Calculations on Ti4V2Zn3C3 (space group C2/c, #15) with r2SCAN yield a formation enthalpy of -0.58 eV/atom.
With r2SCAN, we obtain for MoCr2Pt8 (space group C2/m, #12) a formation enthalpy of -0.31 eV/atom.
Calculations on Hg2Sn3S8 (space group C2/m, #12) with r²SCAN+rVV10 yield a formation enthalpy of -0.41 eV/atom.
With r2SCAN, we obtain for Ti2PtSi2 (space group C2/m, #12) a formation enthalpy of -0.87 eV/atom.
Calculations on Ca2Pt2Zn15 (space group R-3m, #166) with r2SCAN yield a formation enthalpy of -0.33 eV/atom.
Calculations on Sr4AuBi2Sb2 (space group C2/m, #12) with r²SCAN+rVV10 yield a formation enthalpy of -0.94 eV/atom.
Calculations on CrSn2 (space group Fddd, #70) with r2SCAN yield a formation enthalpy of 0.12 eV/atom.
With r2SCAN, we obtain for Mg3Si2 (space group C2/c, #15) a formation enthalpy of -0.04 eV/atom.
Calculations on CaCuIn3 (space group I4mm) with r2SCAN yield a formation enthalpy of -0.34 eV/atom.
With r2SCAN, we obtain for Ce3Pb3Sn4 (space group Cmmm) a formation enthalpy of -0.59 eV/atom.
Calculations on SrPtV2O8 (space group P-3m1) with r2SCAN yield a formation enthalpy of -2.22 eV/atom.
With r²SCAN+rVV10, we obtain for Ba5Cu2S6 (space group Pbam, #55) a formation enthalpy of -1.84 eV/atom.